Calculated properties

Within PET-OMAD-S (machine-learned potential), WTiAg2O6 in R3 is found to have an incompressibility of 145 GPa.
Within PET-OMat-S (machine-learned potential), Zn3CuO4 in C2/m is found to have a volume of 10 Å^3/atom.
Within HSE06@PBE, Hf2BiKO6 in Amm2 is found to have a calculated Eg of 5.2 eV.
Within PBE, ZrW4Ti3Si8 in Pm (-1.5% uniaxial strain along [100]) is found to have a total magnetic moment per atom of 0.0 Bohr magnetons per atom.